- K₂SrNb₆Cl₁₈ [R3̄, #148], (0001) face, terminated by a half layer of Sr over KCl₃: r²SCAN position of filled surface states above the valence band edge 0.16 eV, azimuthally averaged tensile surface stress -0.4 N/m
- Ba2Si5N8 [Pmn21], (010) surface, ending in Si over 2 N: r²SCAN position of filled surface states above the valence band edge 0.39 eV, lowest empty surface level below the bottom of the conduction band 1.38 eV, azimuthally averaged tensile surface stress 2.5 N/m
- Sr₂GdSbO₆ [P2₁/c, #14], (010) face, terminated by O over O and SrO: r²SCAN position of filled surface states above the valence band edge 0.59 eV, lowest empty surface level below the bottom of the conduction band 1.12 eV, azimuthally averaged tensile surface stress 0.6 N/m
- Ca₂LaRuO₆ [Pc, #7], (010) face, terminated by O over O and CaO: r²SCAN position of filled surface states above the valence band edge 0.19 eV, azimuthally averaged tensile surface stress 0.3 N/m
- SrHf(AsO₄)₂ [C2/m, #12], (112̄) face, terminated by O over O and O: r²SCAN position of filled surface states above the valence band edge 0.49 eV, azimuthally averaged tensile surface stress 0.8 N/m
- NaGdSe₂ [R3̄m, #166], (101̄1) face, terminated by a half layer of Na over Se: r²SCAN+rVV10 position of filled surface states above the valence band edge 0.10 eV, azimuthally averaged tensile surface stress 0.1 N/m
- Mg₃PtO₂(BO₃)₂ [C2/m, #12], (111) face, terminated by O over a half layer of Mg₂B₂, 2 O, O and MgPt: r²SCAN position of filled surface states above the valence band edge 0.47 eV, lowest empty surface level below the bottom of the conduction band 1.19 eV, azimuthally averaged tensile surface stress 0.1 N/m
- α-RuP4 [P21/c], (111) surface, ending in P over 2 P, P and 2 Ru: r²SCAN position of filled surface states above the valence band edge 0.10 eV, lowest empty surface level below the bottom of the conduction band 0.72 eV, azimuthally averaged tensile surface stress 0.4 N/m
- RbVO3 [Pbcm], (120) surface, ending in 2 O over O: r²SCAN position of filled surface states above the valence band edge 0.52 eV, azimuthally averaged tensile surface stress 0.2 N/m
- Cs2Ni(NO3)4 [P-1], (01-1) surface, ending in O over O and 2 Cs: r²SCAN+U position of filled surface states above the valence band edge 0.11 eV, azimuthally averaged tensile surface stress 0.1 N/m
- RbEr2Cu3S5 [Cmcm], (010) surface, ending in RbS2 over 2 Cu: r²SCAN (remark: 4f levels left out) position of filled surface states above the valence band edge 0.23 eV, azimuthally averaged tensile surface stress -0.5 N/m
- GaAlO₃ [Pna2₁, #33], (100) face, terminated by 3 O over 2 O: r²SCAN position of filled surface states above the valence band edge 0.91 eV, lowest empty surface level below the bottom of the conduction band 0.97 eV, azimuthally averaged tensile surface stress 2.2 N/m
- titanium dibromide [P3̄m1, #164], (101̄1) face, terminated by Br over Ti: r²SCAN+U+rVV10 position of filled surface states above the valence band edge 0.12 eV, azimuthally averaged tensile surface stress 0.3 N/m
- Na2ZnV2O7 [P-421m], (101) surface, ending in O (out of 3 O) over Na, 2 O (out of 3 O) and V: r²SCAN position of filled surface states above the valence band edge 0.41 eV, azimuthally averaged tensile surface stress 0.1 N/m
- CoNbO₄ [C2/m, #12], (100) face, terminated by O over Nb: r²SCAN+U position of filled surface states above the valence band edge 0.64 eV, lowest empty surface level below the bottom of the conduction band 0.13 eV, azimuthally averaged tensile surface stress -0.3 N/m
- K2(H6TeO6)(SeO4) [C2/c], (111) surface, ending in KH2 over K: r²SCAN position of filled surface states above the valence band edge 0.18 eV, azimuthally averaged tensile surface stress 0.2 N/m
- α-Ca₃Al₂N₄, (001) face, terminated by N over Ca: r²SCAN position of filled surface states above the valence band edge 0.47 eV, lowest empty surface level below the bottom of the conduction band 1.03 eV, azimuthally averaged tensile surface stress 0.7 N/m
- beta-gadolinium molybdate [P4̄2₁m, #113], (001) face, terminated by O over Mo: r²SCAN position of filled surface states above the valence band edge 0.41 eV, azimuthally averaged tensile surface stress 1.6 N/m
- NiIrF₆ [P3̄1c, #163], (101̄2) face, terminated by 2 F over 2 F: r²SCAN position of filled surface states above the valence band edge 0.16 eV, lowest empty surface level below the bottom of the conduction band 0.11 eV, azimuthally averaged tensile surface stress 0.5 N/m
- Sr5Ga6O14 [P21/c], (010) surface, ending in half a plane of Sr2Ga2O4 over O: r²SCAN position of filled surface states above the valence band edge 0.46 eV, azimuthally averaged tensile surface stress 0.0 N/m
- InAl2N3 [Cmc21], (110) surface, ending in InAlN over N: r²SCAN position of filled surface states above the valence band edge 0.31 eV, lowest empty surface level below the bottom of the conduction band 0.27 eV, azimuthally averaged tensile surface stress 0.0 N/m
- beta-copper(II) orthovanadate, (001) face, terminated by O (out of VO) over O, V (out of VO) and Cu: r²SCAN position of filled surface states above the valence band edge 0.21 eV, lowest empty surface level below the bottom of the conduction band 0.43 eV, azimuthally averaged tensile surface stress -0.5 N/m
- cubic perovskite potassium nickel trifluoride, (110) face, terminated by a half layer of F over KNiF: r²SCAN+U position of filled surface states above the valence band edge 0.42 eV, lowest empty surface level below the bottom of the conduction band 0.36 eV, azimuthally averaged tensile surface stress 0.2 N/m
- aeschynite-type YCrWO₆, (210) face, terminated by O (out of 7 O) over 3 O, O, YW, Cr, CrW, 6 O (out of 7 O) and O: r²SCAN+U position of filled surface states above the valence band edge 0.45 eV, lowest empty surface level below the bottom of the conduction band 0.22 eV, azimuthally averaged tensile surface stress 1.1 N/m